First-principles data

Within r²SCAN, interstitial H near the interface of pseudomorphic Si0.5Ge0.5 on Si(001) (8.1 Å into the Si0.5Ge0.5 from interface 1, bonded to 1 Ge + 1 Si at charge +1, bonded to 1 Si at charge -1) (remark: one site in one model; shallow levels aren't counted) is found to have a charge state with minimum formation energy at the Si0.5Ge0.5 VBM of 1 e and a stable defect charge state at EF = EC of Si0.5Ge0.5 of -1 e.